According to r2SCAN+rVV10, Pca2₁ HfO2 with 9.38% Pb on cation sites, compensated by vacancies on 4.69% of O sites (zero pressure, single Hf29Pb3O61 SQS realization, uniform (no nucleation or domain walls) switching via Pbcm with through-plane O displacement past the cations) (remark: not checked against measurements) has a switching barrier Eb of 128.4 meV per formula unit, a relative energy of the reversed state (initial state = 0, dopants not redistributed) of 0.7 meV per formula unit and a switched charge density along c divided by two (Ps) of 62.8 μC/cm2.
According to PBEsol on rescaled r2SCAN geometries, a free-standing (111) slab, 1.32 nm thick, of Rh in Fm-3m (6-layer slab) (remark: functionals differ widely on its moments) has a DOS at EF of 1.50 states/(eV atom).
At the DFT-PBEsol level, Cu at the Σ3 (112)[1-10] symmetric tilt grain boundary (coherent twin) in bcc Mo (1.37 solute atoms per nm²) (remark: the same calculation in r2SCAN missed its lab check) shows an E_seg at the most stable site (reference: most stable site in bulk Mo, negative = bound) of -0.29 eV.
At the r2SCAN+rVV10//rev-vdW-DF2 level, Si2H6 adsorbed on Si-terminated CoSi2(111) precovered with 5.4 SiCl per nm² (1.12 nm² cell) (remark: the same calculation in rev-vdW-DF2 missed its lab check on clean surfaces) shows an adsorption energy E_ads (negative = bound) of -0.46 eV and an adsorption energy penalty vs. the clean surface (positive = weaker binding) of -0.13 eV.
At the DFT-r2SCAN level, amorphous In-Zn-O (In:Zn = 1:1) containing one interstitial O2 molecule (charge -2, as a peroxide ion, with O bonded to Zn at 1.98 Å, In at 2.13 Å, and O bonded to Zn at 2.17 Å, In at 2.21 Å, Zn at 2.35 Å) (remark: a learned potential made the glass) shows a length of the O-O bond of 1.486 Å, a largest harmonic vibrational wavenumber with only the defect atoms free to move of 867 cm^-1 and a mean QTAIM charge of those O atoms of -0.73 e.
At the DFT-HSE06 level, an O vacancy holding one H (charge 0; as H on metal; the missing O was bonded to 1 In, 1 Ga and 1 Zn; nearest metals Ga at 1.8 Å, Zn at 2.1 Å, In at 2.5 Å, Zn at 2.7 Å and Zn at 3.2 Å) in amorphous InGaZnO4 (a-InGaZnO4) (remark: not checked against measurements; a learned potential made the glass; it may ionize in a larger cell) shows an energy relative to the average of the states with one more and one fewer electron (positive means this form is never stable) of 0.98 eV.
According to PBE0-D3(BJ)//ωB97X-D3(BJ), the reaction of HfI4 with SiH4 to form Hf(SiH3)I3 and HI in the gas phase (remark: not checked against measurements; the saddle lies below the separated products) has an enthalpy of activation at 298 K (singlet pathway, from separated reactants) of 177.0 kJ mol⁻¹.
At the a collision-limit estimate on ωB97M(2)//PBE0-D3(BJ) level, the gas-phase reaction Ti(NH2)2(NMe2)2 → Ti(NH2)2(NMe2) + NMe2 (remark: not checked against measurements) shows a log10 of an upper bound on the high-pressure rate constant in s⁻¹ at 200 °C of -16.2, a log10 of an upper bound on the high-pressure rate constant in s⁻¹ at 300 °C of -10.0 and a log10 of an upper bound on the high-pressure rate constant in s⁻¹ at 400 °C of -5.6.
According to r2SCAN + spin-orbit coupling + Boltzmann transport with a constant relaxation time, the Hf-Ga compound HfGa in Pbcm (r²SCAN geometry, cell setting with c < b < a) (remark: the same calculation in r2SCAN missed its lab check on Hall coefficients for a constant mean free path; so anisotropic that a polycrystal's value can lie far from the mean) has a weak-field ordinary Hall coefficient at 295 K with the magnetic field along the a axis of -5.82 ×10⁻¹⁰ m³/C, an ordinary Hall effect (OHE) coefficient in a weak b-axis magnetic field at 295 K (negative for electrons) of 1.99 ×10⁻¹⁰ m³/C, an initial slope dρ_H/dB of the ordinary Hall resistivity at 295 K for B ∥ c (negative if electron-like) of -2.56 ×10⁻¹⁰ m³/C and an orientationally averaged weak-field ordinary Hall coefficient at 295 K of -2.13 ×10⁻¹⁰ m³/C.
According to optB88-vdW//rev-vdW-DF2, the surface reaction NH2N_ads → NH2_ads + N_ads on single-crystal Cu(111) (remark: not checked against measurements) has a reaction energy with each species adsorbed separately of 0.00 eV.
At the DFT-PBEsol level, Pca2₁ HfO2 with 6.25% Al on cation sites, compensated by vacancies on 1.56% of O sites ((111) film, -1% biaxial strain, Hf30Al2O63 SQS cell, single domain, axis 1 = long axis, axis 3 ∥ P (fluorite reference)) (remark: not checked against measurements) shows an effective thin-film piezoelectric coefficient d33,f (substrate-clamped, along the surface normal) of -4.90 pm/V.
According to LDA on r2SCAN+rVV10 geometries, a polar o-phase (Pca21) HfO2 (011) film with 8 layers of metal ions and vacuum on both sides (bulk P ∥ c, 1×2 cell, 1 × [OH⁻(ads) on the +P face, H⁺(ads) on the −P face] per 74 Å² cell) (remark: not checked against measurements; sensitive to the arrangement of H) has a ΔE_vac (P+ surface minus P− surface) of -0.50 eV.
At the PBE0-D3(BJ) on r2SCAN+rVV10 geometries level, the reaction Si-N + HF → Si-F + H-N of one molecule with one Si-N bond in silicon-rich hydrogenated amorphous silicon nitride (SiN:H) with 13% H (modelled as Si52N56H16) (at one 1.79 Å bond picked for a low product, with the attacked Si bonded to 3 N and 1 Si, and the leaving N to 3 Si at angles of 111° and 128° to the bond) (remark: barely checked against measurements; the glass is a bond-switching model; probably about 0.2 eV too low, to judge by coupled cluster on molecules; the highest of 2 saddles) shows a reaction barrier measured from the free molecule and the empty glass of 0.25 eV and an E_act with respect to the molecule's most favorable state next to the bond of 0.44 eV.
According to DFT-PBEsol, vacancies created by randomly removing Al atoms in Re-Al compound Re2Al in I4/mmm (defect-to-lattice-site ratio 6.2:100, corresponding to 19% of the aluminum positions) (remark: a cell changed shape, which a film might not allow) has a calculated density of 15.8 g/cm^3 and a ΔV/V0 vs. the defect-free crystal with equal site count (uncertainty ≥ 0.5 percentage points) of -2.1 %.
According to RPBE at r2SCAN's lattice, the H-Ge pair (H_i–Ge_Si) in α-quartz O2Si in P3221 (charge +1, C1 symmetry, local vibrational mode: the highest of 2, mainly a stretch of O-H) (remark: rough, as the stretch pulls hard on its neighbours) has a harmonic wavenumber for a supercell of 72 lattice sites with single-k-point sampling of 3328 cm^-1.
According to PBEsol on r2SCAN+rVV10 geometries, a free-standing (001) film of 6 cation layers cut from polar orthorhombic (Pca21) ZrO2 (polar axis c, at -3% biaxial strain, bare, faces named by its polarization as cut) (remark: not checked against measurements; the film left that phase as it relaxed, and what it became depends on the search) has a surface excess energy per unit area, averaged over both sides and referenced to the equally strained crystal of 1.289 J/m^2, a relative energy (unstrained monoclinic P21/c bulk taken as zero) of 463.2 meV per cation and a ΔE_vac (P+ surface minus P− surface) of 0.00 eV.
At the ωB97M-V/C-PCM//B3LYP-D4 level, the aqueous cleavage of the Si-N bond of Si(NH2)2(OH)-NHSiH3 (a cluster model of silicon nitride) by water (helped by NH4⁺) (3 further explicit waters, etchant at 1 mol/L, an alternative to the lowest path found, associative path) (remark: this method missed its lab check; a structure keeps a stray imaginary mode; ωB97M-V's Si-N barriers are far below those from measured etch rates) shows a Gibbs free energy barrier at 25 °C (largest rise from the reactants or any preceding minimum) of 49.1 kJ mol⁻¹.
According to PW6B95-D3(BJ)//ωB97X-D3(BJ), the gas-phase reaction CoCp(CO) + Si(NH2)(OSiH3)3 → CoH(NHSi(OSiH3)3)Cp(CO) (second reactant: a molecular model of an amino group on oxide; surface modeled: silicon oxynitride) (remark: not checked against measurements) has an enthalpy of activation at 298 K (singlet pathway, from separated reactants) of 78.3 kJ mol⁻¹.
At the r2SCAN+rVV10 level, Ba-doped monoclinic ZrO2 (P21/c) with Ba on 3.12% of cation sites and charge-compensating vacancies on 1.56% of O sites (no applied stress, one SQS realization with cell contents Zr31BaO63) shows an effective coordination number of barium of 5.8, an average bond length lav of Ba of 2.553 Å, an effective coordination number of zirconium of 6.6, an average bond length lav of Zr of 2.140 Å, an effective coordination number of oxygen of 3.4 and an average bond length lav of O of 2.142 Å.
According to DFT-r2SCAN, Mg on Zn's site next to interstitial H in wurtzite ZnO in P63mc (charge +1) (remark: such values missed their lab check) has an initial-state chemical shift of the oxygen 1s binding energy for one atom 5.1 Å from the centre of the defect, referenced to the perfect lattice of 0.68 eV.
According to DFT-HSE06, interstitial Ca in diamond cubic Si in Fd-3m (in its lowest form at each charge) (remark: the spin is unsure; a charge isn't stable at this strain) has a change in defect formation energy at -2% biaxial strain in the (001) plane, most favorable orientation, charge state 0 of 147 meV, an E_form(ε = -1%) − E_form(ε = 0), uniaxial σ ∥ [110], q = 0, lowest-energy orientation of 42 meV and an E_form(ε = +1%) − E_form(ε = 0), uniaxial σ ∥ [110], q = 0, lowest-energy orientation of -113 meV.
According to PBEsol on HSE06 geometries, a Ti substitutional on Si (TiSi) in 4H-CSi in P63mc (4H polytype, charge -1, spin 1/2, on the quasi-cubic site of Si, about C1 symmetry, nucleus: C with 3 Si at 1.84 to 1.85 Å and 1 Ti at 2.12 Å, 2.12 Å from the atom with the most spin) (remark: not fully relaxed; sensitive to the k-mesh) has an isotropic HFCC for ¹³C of -11.1 MHz, an anisotropic ¹³C HFC A_aniso (A∥ = A_iso + 2A_aniso) of -0.73 MHz and a net spin within the atom's Voronoi cell of 0.021 electrons.
At the ωB97M-V//ωB97X-D3(BJ) level, gaseous MoBr2(CO) (name: dibromo(carbonyl)molybdenum) shows an energy change on structural relaxation of the cation after vertical ionization of -0.50 eV and an anion energy change on optimisation from the neutral molecule's geometry of -0.27 eV.
At the PBEsol on rescaled r2SCAN geometries level, the S–vacancy complex in Ir in Fm-3m (relative to the vacancy-free host, S adjacent to 8 Ir, H2S as S source and H2 as by-product) (remark: not checked against measurements) shows an energy of solution ΔE_sol (ZPE not included) of 2.39 eV and a solution energy including r2SCAN zero-point energy of 2.30 eV.